Computed values

SrCdSe$_2$ (space group P3m1) was studied in r2SCAN meta-GGA, where its volumetric mass density equals 4.86 g cm⁻³, its energy relative to competing phases equals 125 meV/atom and its E$_{coh}$ equals 3.43 eV atom⁻¹.
Within a fit to the RPA's screening (on r2SCAN's bands), K$_2$BeGeSe$_4$ (space group I$\bar{4}$2m) is found to have a screening parameter μ of 1.22 Å⁻¹.